First-principles data

Calculations on a free-standing (011) film of 6 cation layers cut from polar orthorhombic (Pca21) HfO2 (polar axis c, with 3 H2O taken up on each face and 1 × (H⁺ taken off on the positive face and H⁺ added on the negative face) per 37 Å² cell) with r2SCAN+rVV10 (remark: not checked against measurements) yield a mean Bader charge of H2O bound to no cations (at the polarization's negative face) of 0.00 e, a ⟨d(M–H₂O)⟩ for H₂O bound to 1 cation on the P− face of 2.24 Å and an average Bader charge q_B of H₂O attached to 1 cation on the negatively polarised face of 0.02 e.
Calculations on polar α-In₂Se₃-type monolayer Al₂Se₃ covered with a monolayer of BN (√7×√7 on √3×√3 cells, rotated by 11°, the polar layer strained to fit, the polar layer's dipole towards BN, which lies on its fourfold side) with r2SCAN+rVV10 (remark: not checked against measurements) yield an E_v(BN) − E_v(polar layer) of -1.063 eV and an E_VBM(BN) − E_vac(below the polar layer) of -8.054 eV.
Calculations on GaCl₂I → GaClI + Cl (gas phase) with r2SCAN-D4//ωB97X-D3(BJ) (remark: not checked against measurements) yield a BDE at 0 K of 3.99 eV.
With transition-state theory on HSE06-D3(BJ)//r2SCAN+rVV10, we obtain for the etch step (*Si)GeHCl2 → *SiCl + GeHCl(g) (GeHCl leaving) on Si(111), with one H on each top Si atom (1.15 nm² cell) (remark: r2SCAN+rVV10 missed its lab check on barriers; the products lie above the transition state) a log10 of the rate coefficient for barrier crossing in s⁻¹ at 25 °C of -10.3, a log10 of the rate coefficient for barrier crossing in s⁻¹ at 250 °C of -0.4 and a log10 of the rate coefficient for barrier crossing in s⁻¹ at 600 °C of 5.0.
Calculations on the reaction AlCl3 → AlCl2* + Cl* (dissociative adsorption) on bare Rh(111) (0.99 nm² cell) with RPBE//r2SCAN+rVV10 (remark: r2SCAN+rVV10 missed its lab check on barriers; its electronic state is in doubt; r2SCAN+rVV10's magnetism here may be an artefact) yield an E_a from the adsorbed state of 0.16 eV, an E_TS − E(separated reactants) of -0.74 eV and an activation energy for the back reaction of 0.11 eV.
Calculations on an In atom (with a share of the trapped electrons; neighbours O at 2.07, 2.22, 2.23 and 2.34 Å; H at 1.70 Å; nearest metal Ga at 2.88 Å; 1.7 Å from the defect) at an O vacancy holding one H (charge -1; as H on metal; the missing O was bonded to 4 In; nearest metals Ga at 1.6 Å, In at 2.2 Å, In at 2.3 Å, In at 2.6 Å and In at 3.7 Å) in amorphous In-Ga-O with In:Ga = 3:1 with LAK on r2SCAN geometries (remark: such values missed their lab check, which had only other elements; a learned potential made the glass; it may ionize in a larger cell; metals trap two of the electrons, and in HSE06 such forms are almost never as stable as charge +1) yield a ¹¹⁵In quadrupole coupling C_Q (eQV_zz/h) of -495 MHz and an electric field gradient asymmetry parameter of 0.45.
With PBE0-D3(BJ), we obtain for the gas-phase reaction Ga(vinyl)Cl2 → GaHCl2 + C2H2 (remark: not checked against measurements) a reaction enthalpy at 298 K of 197.0 kJ mol⁻¹ and a reaction entropy ΔS_r (298 K, 1 bar) of 137 J/(mol K).
With HSE06, we obtain for Ru migration by the interstitial mechanism in zinc-blende InP [F-43m] (path: the lowest for long-range travel, charge 0) (remark: a rival form or path lies close; the same calculation in r2SCAN missed its lab check) a migration volume (positive if pressure raises the barrier) of 2.0 Å³, a biaxial strain sensitivity of the activation energy for migration, (001) plane, tension positive, signed minimum over orientations of -17 meV/%, a biaxial strain sensitivity of the activation energy for migration, (001) plane, tension positive, signed maximum over orientations of 10 meV/%, a (∂E_m/∂ε)_min over orientations, uniaxial stress along [110], tension positive of -31 meV/% and a largest (most positive) strain coefficient of the migration energy among orientations, under uniaxial tension along [110] of 14 meV/%.
With DD-RSH-CAM, we obtain for palladium replacing gallium (PdGa) in zincblende GaAs [F4̄3m] a shortest Pd–As bond length, q = +1 of 2.38 Å, a Pd dopant offset from the lattice site at q = +1 of 0.21 Å, a shortest Pd–As bond length, q = 0 of 2.41 Å, a Pd dopant offset from the lattice site at q = 0 of 0.10 Å, a shortest Pd–As bond length, q = -1 of 2.38 Å and a Pd dopant offset from the lattice site at q = -1 of 0.02 Å.
Calculations on the reaction Cd* + F* + Al(CH3)3(g) → Cd(CH3)* + AlF(CH3)2(g) at a top Cd atom (originally bonded to 7 F) on (111) CdF₂ surface (1.50 nm² surface cell) with ωB97M-V//r2SCAN+rVV10 (remark: not checked against measurements; a state may be metastable) yield a reaction energy ΔE for taking up the ligand of 0.01 eV.
Calculations on the reaction SiMe(NMe2)3 → C7H20N3Si* + H* (by C-H scission, with the H going to the surface's N; SiMe(NMe2)3 = tris(dimethylamino)(methyl)silane) on clean TiN (100) facet (1.16 nm² supercell) with r2SCAN+rVV10 (remark: this method missed its lab check on barriers) yield an activation barrier relative to the adsorbed state of 1.09 eV and an energy of the transition state with respect to the separated reactants of -0.22 eV.
Calculations on an O atom (bonded to 1 In and 2 Ga at 1.85 to 2.11 Å) (the lower in coupling of 2 such) in amorphous In-Ga-Zn oxide (In:Ga:Zn = 2:2:1) (defect-free, quenched sample 5) with r2SCAN with semicore states (remark: such values missed their lab check; a learned potential made the glass) yield a ¹⁷O QCC (C_Q) of 4.46 MHz.
With r2SCAN, we obtain for a substitutional H on an O site in amorphous indium zinc oxide (In/Zn = 2/1) (defect charge state 0, H forming bonds of 1.77 Å with Zn and of 2.02 and 2.14 Å with In, minimum H–O separation 2.35 Å) (remark: a learned potential made the glass) a Bader charge of H of -0.48 e.
With r2SCAN+rVV10, we obtain for lutetium-doped HfO₂, antipolar orthorhombic phase (Pbca), 6.25% of cation sites doped, 1.56% of oxygen sites vacant as compensation (zero external stress, random alloy modelled by one Hf₃₀Lu₂O₆₃ SQS) (remark: not checked against measurements) a min(a_pc, b_pc, c_pc) of 5.003 Å, a second-longest pseudocubic lattice parameter of 5.072 Å and a pseudocubic long-axis length of 5.227 Å.
With r2SCAN on r2SCAN+rVV10 geometries, we obtain for an interstitial proton bonded to oxygen at a (101̄0)-oriented 180° domain wall of wurtzite ZnO (zigzag inversion domain boundary (IDB*), charge state q = +1, one defect per 101 Å² of wall) (remark: not checked against measurements; the defect partly reverses its neighbours; uncorrected for its images' field, which can attract the wall) a defect–domain-wall binding energy (positive = attractive) of 0.366 eV and a magnitude of the energy change of the defect from one domain to the other of 0.000 eV.
Calculations on the reactant complex of the gas-phase abstraction Ga(C2H5)3 + H → Ga(CH3CH)(C2H5)2 + H2 (doublet) with PBE0-D3(BJ)//ωB97X-D3(BJ) (remark: not checked against measurements) yield a ΔH(298 K) relative to separated reactants of -73.7 kJ mol⁻¹.